Crystal	Symmetry	Case	Theory	Remark	Lowest principal value of the defect elastic dipole, q = -1, Fermi energy at the valence-band maximum (expansion positive) [eV]	Second-largest principal value of the elastic dipole tensor P_ij at q = -1 with the Fermi level at the valence band edge (positive sign for expansion) [eV]	Elastic dipole tensor, max. principal value (q = -1, E_F at VBM, > 0 for expansion) [eV]
alpha-Al2O3	R-3c	Y on Al's site next to a vacancy of Al, in its lowest form at each charge	r²SCAN	not checked against measurements	15.4	26.5	34.1